Calculated properties

With optB88-vdW, we obtain for Sr2HfPtO6 in C2/m a calculated bandgap energy of 1.78 eV.
Calculations on ZrAuGa in #216 (+0.75% strain applied along the [001] axis) with HSE06 hybrid DFT yield a calculated bandgap energy of 0.90 eV.